DFT results

In5P4As (space group R3m, #160) by PET-OMat-S (machine-learned potential) → volume 27.1 Å³ per atom
AgCuAl (space group P-3m1, #164) by SevenNet-0 (machine-learned potential) → volume 14.9 Å³ per atom